Computed values

crystal  symmetry  system  functional  remark  result  expt.
ScInGa2O6  P-3m1, no. 164  -  DFT-PBEsol  -  bulk modulus 191 GPa  -
diamond cubic Si  Fd-3m  neutral Cu interstitial, 54-atom cell, from the pure elements  DFT-PBEsol  -  formation enthalpy 1.2 eV  -
ZrGeTe4  Cmc21, no. 36  (110)-oriented surface, 3.8 Å film  HSE06@PBE  -  CBM depth below vacuum 3.5 eV  -
CdTe (cadmium telluride)  -  (110)-oriented surface, 11.7 Å film  vdW-DF-C09  -  valence band maximum below the vacuum level 5.2 eV  ionisation energy 5.78 eV ((110) face, photothreshold)
ScGaAl2N4  Pm, no. 6  oxygen incorporated on the nitrogen sublattice (next to 3 Al and 1 Sc), under +3% of biaxial strain in the (010) plane ({11-20} on the underlying hexagonal axes), 1 in 16  vdW-DF-cx  -  computed maximum gap around the Fermi energy 2.565 eV; computed highest occupied to lowest unoccupied eigenvalue gap 0.000 eV  -
CdHgBr4  C2/m, no. 12  nanosheet, 1 layer  PBE+D3(BJ)  -  CBM depth below vacuum 4.8 eV  -
CdAl2HfO6  P-3m1, no. 164  copper incorporated on the cadmium sublattice, 1 in 4  MACE-MPA-0 (machine-learned potential)  -  substitution energy E_sub 1.8 eV  -
Cs2PbCdCl6  P4/mmm, no. 123  -  DFT-PBEsol  doubtful: it includes the strain energy of another functional's geometry  formation energy per atom -1.5 eV per atom  -
Mg2SSe  R3m, no. 160  (11-20)-oriented surface, 18.2 Å film  HSE06@PBE  -  valence band maximum below the vacuum level 6.8 eV  -
Ge2SSe  R3m, no. 160  neutral vacant sulfur site, 28-atom cell, from the pure elements  LAK  doubtful: it includes the strain energy of another functional's geometry  formation enthalpy 2.0 eV  -
NiAg3  Pm-3m, no. 221  (111)-oriented surface, 6.9 Å film  DFT-PBE  -  average distance from each atom to its closest neighbor 2.760 Å; film thickness (nucleus to nucleus) 4.674 Å; minimum atomic pair distance r_min 2.697 Å  -
InGaAlAs3  P3m1  -  revPBE  -  formation energy per atom -0.4 eV per atom  -